Computed values

Q: What does r²SCAN+rVV10 give for the reaction Mo(PhEt)2 → C16H19Mo* + H* (by C-H scission; Mo(PhEt)2 = bis(ethylbenzene)molybdenum) at a full inhibitor layer of acetic acid (bound by AcOH → C2H3O* + O* + ½ H2; 3.9 per nm²) on pristine Mo(110) (in-plane cell area 1.54 nm²) (remark: not checked against measurements)?
A: The transition-state energy referenced to the reactants at infinite separation is 1.55 eV, the activation barrier relative to the adsorbed state is 2.82 eV, the ΔE$_{TS}$, inhibited minus uninhibited surface, each at its best site is 5.07 eV and the reaction energy with the products still adsorbed, referenced to the separated reactants is 0.60 eV.

Q: What does DFT-HSE06 give for an O vacancy near the interface of amorphous Al2O3 on bixbyite In2O3(001) (5.2 Å into the amorphous Al2O3 from interface 1, at a site bonded to 3 Al) (remark: one site in one model)?
A: The total spin magnetisation in charge state +2 is 0.00 μB and the minimum aluminum–aluminum separation across the vacancy in the +2 charge state is 3.85 Å.

Task: estimate the r²SCAN+rVV10//rev-vdW-DF2 result for the reaction SiCl3I* → SiCl2I* + Cl* on Si-terminated tetragonal WSi2(112) (remark: not checked against measurements).
Answer: reaction energy for separately adsorbed reactants and products -1.70 eV

Task: estimate the RPBE//rev-vdW-DF2 result for the reaction RuO3* → RuO2* + O* on Ru(0001) (remark: the saddle has no imaginary mode on a rigid slab).
Answer: transition-state energy relative to the adsorbed reactant 0.48 eV and transition-state energy referenced to the vapor-phase reactant -3.08 eV

Task: estimate the r²SCAN+rVV10 result for wurtzite Al$_{0.67}$Sc$_{0.33}$N alloyed with Y at 12.5% of the cation sites (0 GPa, Al$_{26}$Sc$_{16}$Y$_{6}$N$_{48}$ quasirandom supercell, single configuration) (remark: this method missed its lab check).
Answer: electromechanical coupling coefficient k_t² 24.6 %

Task: estimate the HSE06 ΔSCF on r²SCAN+rVV10 geometries result for a surface O atom (bonded to Hf, and to Cl of the adsorbate; 1.2 Å above the adsorbate-free surface's top heavy atom) beside reacted ClF3 (split into ClF (on O) and 2 × F (on Hf)) on clean ($\bar{1}$11) face of HfO$_{2}$ in the monoclinic phase (surface coverage 0.76 nm⁻²) (remark: its lab check passed, but had no case like this; other products may be lower; less sure, as electrons probably drifted into a level that the hole pulls down).
Answer: O 1s XPS peak position on a binding-energy scale zeroed at the adsorbate-free surface's vacuum level and calibrated with one measured line 538.97 eV and E$_{B}$(O 1s) − E$_{B}$(substrate O 1s) 3.49 eV

Task: estimate the RPBE//rev-vdW-DF2 result for HCOOH* dissociation to HCOO* + H* on CO/Rh(111) with 6.0 CO species/nm² (slab cell with a surface area of 1.01 nm²) (remark: not checked against measurements).
Answer: reaction energy for separately adsorbed reactants and products -0.12 eV

Task: estimate the scalar-relativistic ωB97M-V result for an isolated pair of neutral Be and Hf atoms (lowest electronic state found, spin-unrestricted) (remark: unlike r2SCAN's).
Answer: number of unpaired electrons (n$_{α}$ − n$_{β}$) at r = 0.25 Å 2

Task: estimate the transition-state theory on ωB97M-V//r²SCAN+rVV10 result for the reaction Si-H* + Zr(NMe2)4 → Si-Zr(NMe2)3* + HNMe2 (ligand exchange on a hydrogen-ended surface) on Si$_{0.5}$Ge$_{0.5}$ (100) (2x1, H termination, 1 H/dimer atom) (in-plane supercell area 1.22 nm²) (remark: not checked against measurements; a lower path may exist; one random arrangement of the alloy).
Answer: lg(k/s⁻¹), adsorbed state → TS, at 100 °C 2.9, lg(k/s⁻¹), adsorbed state → TS, at 200 °C 5.0, lg(k/s⁻¹), adsorbed state → TS, at 300 °C 6.4 and lg(k/s⁻¹), adsorbed state → TS, at 400 °C 7.4

Q: What does ωB97M-V//ωB97X-D3(BJ) give for the gas-phase reaction HfI4 + Si(NH2)4 → Hf(NH2)I3 + SiI(NH2)3 (second reactant: a molecular model of an amino group; surface modeled: silicon nitride) (remark: not checked against measurements; the saddle lies below the separated products; another of the model's groups binds in the highest saddle, which may lie too low)?
A: The activation enthalpy at 298 K relative to the separated reactants on the singlet surface is -54.1 kJ/mol.

Task: estimate the r²SCAN on r²SCAN+rVV10 geometries result for one Ar atom in glassy AlN (most stable location in one simulation box, center-to-nearest-atom distance in undisturbed glass: 2.19 Å, shortest contact: Ar···N 2.46 Å) (remark: not checked against measurements; a learned potential made the glass).
Answer: insertion energy (from the gas phase, negative when bound) 3.65 eV

Task: estimate the r²SCAN+rVV10 result for the reaction O-H* + AlMe2(OiPr) → O-AlMe(OiPr)* + CH4 (AlMe2(OiPr) = isopropoxodimethylaluminium) on TiN(111), with a full layer of O in the places of the next N, and H on one O in three (0.93 nm² cell) (remark: not checked against measurements).
Answer: reaction energy including product desorption, relative to the separated reactants -3.02 eV

Task: estimate the DFT-r2SCAN result for TiSi2 [Fddd] (C54 structure, axes b < a < c, in shear on (011) along [0-11], other stresses relaxed).
Answer: shear force per unit deformed area at 1.4% shear strain 1.97 GPa, shear force per unit deformed area at 3.5% shear strain 4.85 GPa, shear force per unit deformed area at 7% shear strain 9.21 GPa, shear force per unit deformed area at 10.5% shear strain 13.3 GPa, shear force per unit deformed area at 14% shear strain 16.8 GPa and shear force per unit deformed area at 17.5% shear strain 18.9 GPa

Q: What does r²SCAN on HSE06 geometries give for a B dopant on a Si site in α-quartz O$_{2}$Si (charge +1, spin 1, about C2 symmetry, nucleus: Si with 4 O at 1.60 to 1.66 Å, 3.55 Å from the atom with the most spin, mean of 2 alike) (remark: a lower, rearranged state exists; HSE06, which gave the structure, may spread the hole too far; the isotropic part lacks core polarization)?
A: The Fermi-contact hyperfine coupling a for silicon-29 is 2.49 MHz and the A$_{dip}$(²⁹Si) (A∥ = A$_{iso}$ + 2A_dip) is -0.61 MHz.

Q: What does r²SCAN+rVV10 give for a C atom (bonded to O and 2 C) of intact adsorbed hexafluoroacetylacetone (enol) on β-Si$_{3}$N$_{4}$(0001) (6.0 NH$_{2}$/nm², 6.0 NH/nm²) (surface coverage 0.67 nm⁻²) (remark: at best metastable, as a reacted form is lower)?
A: The carbon–oxygen bond length is 1.28 Å, the length of the shortest carbon–carbon bond is 1.37 Å, the longest C-C bond distance is 1.53 Å and the height along the surface normal, measured from the adsorbate-free slab's topmost heavy atom is 2.4 Å.

Task: estimate the ωB97M-V without VV10//ωB97X-D3(BJ) result for gaseous CrO2Cl2 (name: dichlorodioxochromium) (remark: not checked against measurements).
Answer: orientationally averaged static electronic polarizability 10.2 Å3